FeCo₃Ga₄ [P4/mmm] by r²SCAN-L → density of states N(E) averaged over approximately EF ± 0.4 eV 0.512 states/eV per atom, spin polarization near EF -17.54 %, largest local spin magnetic moment μ_spin 2.256 Bohr magnetons
Sr4NiS6 [R-3c] by HSE06 hybrid DFT → formation energy per atom -1.61 eV/atom